Simulation summary

formula & symmetry & functional & remark & mean distance to the nearest neighbour [Å] & lattice constant a [Å] & lattice constant c [Å] \\
\hline
BaSr2Bi2 & P-3m1 & HSE & doubtful: two programs disagree under PBEsol & 3.424 & 5.530 & 8.430 \\